## Al2ZnW (space group I-4m2), neutral Zn(Al) defect (site 2 of 2), supercell of 36 atoms
HSE06 results
density of states within about 0.4 eV of the Fermi level: 0.176 states/eV per atom

## ScFeAl5 (space group P4/mmm)
PBEsol results
remark: doubtful: the average over energy may be far from the value at the Fermi level itself, and can even change the other way
density of states within about 0.4 eV of the Fermi level: 0.442 states/eV per atom